With HSE06+SOC, we obtain for InGaAs (In content 75%)/In₀.₃₁₂₅Al₀.₆₈₇₅As₀.₅₆₂₅Sb₀.₄₃₇₅ (substrate: In₀.₃₇₅Al₀.₆₂₅As(001)) a conduction-band offset (In₀.₃₁₂₅Al₀.₆₈₇₅As₀.₅₆₂₅Sb₀.₄₃₇₅ minus In₀.₇₅Ga₀.₂₅As) of 1.03 eV, a valence-band offset (In₀.₇₅Ga₀.₂₅As minus In₀.₃₁₂₅Al₀.₆₈₇₅As₀.₅₆₂₅Sb₀.₄₃₇₅) of -0.196 eV, a calculated energy gap of In₀.₇₅Ga₀.₂₅As of 0.460 eV and a calculated energy gap of In₀.₃₁₂₅Al₀.₆₈₇₅As₀.₅₆₂₅Sb₀.₄₃₇₅ of 1.29 eV.

With HSE06+SOC, we obtain for Zn0.5625Cd0.4375Se/Zn0.625Mg0.375Se0.75Te0.25 on InP(001) a conduction-band offset (Zn₀.₆₂₅Mg₀.₃₇₅Se₀.₇₅Te₀.₂₅ minus Zn₀.₅₆₂₅Cd₀.₄₃₇₅Se) of 0.504 eV, a valence-band offset (Zn₀.₅₆₂₅Cd₀.₄₃₇₅Se minus Zn₀.₆₂₅Mg₀.₃₇₅Se₀.₇₅Te₀.₂₅) of -0.0777 eV, a calculated energy gap of Zn₀.₅₆₂₅Cd₀.₄₃₇₅Se of 1.78 eV and a calculated energy gap of Zn₀.₆₂₅Mg₀.₃₇₅Se₀.₇₅Te₀.₂₅ of 2.20 eV.

Calculations on AlAs/In0.125Ga0.875P on AlAs0.0625P0.9375(110) with HSE06+SOC yield a conduction-band offset (In₀.₁₂₅Ga₀.₈₇₅P minus AlAs) of 0.584 eV, a valence-band offset (AlAs minus In₀.₁₂₅Ga₀.₈₇₅P) of 0.129 eV, a calculated energy gap of AlAs of 1.45 eV and a calculated energy gap of In₀.₁₂₅Ga₀.₈₇₅P of 2.16 eV.

With HSE06+SOC, we obtain for InAs/In₀.₁₈₇₅Al₀.₈₁₂₅As₀.₃₇₅Sb₀.₆₂₅ (substrate: In₀.₇₅Al₀.₂₅As(001)) a conduction-band offset (In₀.₁₈₇₅Al₀.₈₁₂₅As₀.₃₇₅Sb₀.₆₂₅ minus InAs) of 1.27 eV, a valence-band offset (InAs minus In₀.₁₈₇₅Al₀.₈₁₂₅As₀.₃₇₅Sb₀.₆₂₅) of -0.103 eV, a calculated energy gap of InAs of 0.316 eV and a calculated energy gap of In₀.₁₈₇₅Al₀.₈₁₂₅As₀.₃₇₅Sb₀.₆₂₅ of 1.48 eV.